First-principles data

GGA-PBEsol run on half-Heusler MgPtSn finished: elastic constant C44 = 35.53 GPa, Drude plasma energy (mean over directions) = 7.201 eV, resistivity times mean free path, ρλ (mean over directions) = 9.471 10⁻¹⁶ Ω m², Poisson's ratio (Hill average) = 0.347, longitudinal speed of sound in a polycrystal = 4.024 km/s, transverse speed of sound in a polycrystal = 1.947 km/s
GGA-PBEsol run on HfCuSn (space group F-43m) finished: elastic constant C44 = 54.71 GPa, Drude plasma energy (mean over directions) = 4.775 eV, resistivity times mean free path, ρλ (mean over directions) = 12.49 10⁻¹⁶ Ω m², Poisson's ratio (Hill average) = 0.293, longitudinal speed of sound in a polycrystal = 4.373 km/s, transverse speed of sound in a polycrystal = 2.368 km/s
PET-OMat-S (machine-learned potential) run on Au5SiP (space group P4/mmm) finished: elastic constant C44 = 12.29 GPa, Poisson's ratio (Hill average) = 0.451, longitudinal speed of sound in a polycrystal = 3.084 km/s, transverse speed of sound in a polycrystal = 0.920 km/s, elastic Debye temperature = 118.9 K
PET-OMat-S (machine-learned potential) run on Ga2CO (space group P-4m2) finished: elastic constant C44 = 106.4 GPa, Poisson's ratio (Hill average) = 0.240, longitudinal speed of sound in a polycrystal = 6.619 km/s, transverse speed of sound in a polycrystal = 3.873 km/s, elastic Debye temperature = 550.3 K
MACE-MPA-0 (machine-learned potential) run on BeCu2I4 (space group I-42m) finished: elastic constant C44 = 16.77 GPa, Poisson's ratio (Hill average) = 0.273, longitudinal speed of sound in a polycrystal = 2.756 km/s, transverse speed of sound in a polycrystal = 1.540 km/s, elastic Debye temperature = 163.1 K
MACE-MPA-0 (machine-learned potential) run on Nb8Pd (space group I4/mmm) finished: elastic constant C44 = 22.73 GPa, Poisson's ratio (Hill average) = 0.411, longitudinal speed of sound in a polycrystal = 5.031 km/s, transverse speed of sound in a polycrystal = 1.951 km/s, elastic Debye temperature = 252.0 K
MACE-MPA-0 (machine-learned potential) run on SrNiSnGe2 (space group I4mm) finished: elastic constant C44 = 28.58 GPa, Poisson's ratio (Hill average) = 0.312, longitudinal speed of sound in a polycrystal = 4.133 km/s, transverse speed of sound in a polycrystal = 2.160 km/s, elastic Debye temperature = 258.3 K
PET-MAD-S 1.6+D3(BJ) (machine-learned potential) run on ScGa2AlN4 (space group I-4) finished: elastic constant C44 = 126.7 GPa, Poisson's ratio (Hill average) = 0.296, longitudinal speed of sound in a polycrystal = 7.938 km/s, transverse speed of sound in a polycrystal = 4.270 km/s, elastic Debye temperature = 624.4 K
GGA-PBEsol run on TiAuIn (space group F-43m) finished: elastic constant C44 = 56.75 GPa, Poisson's ratio (Hill average) = 0.328, longitudinal speed of sound in a polycrystal = 4.298 km/s, transverse speed of sound in a polycrystal = 2.173 km/s, elastic Debye temperature = 265.6 K
MACE-MPA-0 (machine-learned potential) run on IrRh4Al5 (space group P4/m) finished: elastic constant C44 = 120.9 GPa, Poisson's ratio (Hill average) = 0.288, longitudinal speed of sound in a polycrystal = 6.240 km/s, transverse speed of sound in a polycrystal = 3.403 km/s, elastic Debye temperature = 474.2 K
PET-OMat-S (machine-learned potential) run on Sr2AgSb (space group R-3m) finished: elastic constant C44 = 22.36 GPa, Poisson's ratio (Hill average) = 0.240, longitudinal speed of sound in a polycrystal = 3.357 km/s, transverse speed of sound in a polycrystal = 1.964 km/s, elastic Debye temperature = 204.6 K
MACE-MPA-0 (machine-learned potential) run on CaRuNiO6 (space group P312) finished: elastic constant C44 = 34.09 GPa, Poisson's ratio (Hill average) = 0.246, longitudinal speed of sound in a polycrystal = 3.989 km/s, transverse speed of sound in a polycrystal = 2.315 km/s, elastic Debye temperature = 329.9 K